First-principles data

| Compound | Functional | Work of separation [J m-2] | Shortest distance across the interface [Å] | Interface dipole potential step ΔV [eV] |
|---|---|---|---|---|
| GaGeTe(0001) with a cubic ZrO₂(111) overlayer | r2SCAN+rVV10 | 0.266 | 3.33 | 0.0647 |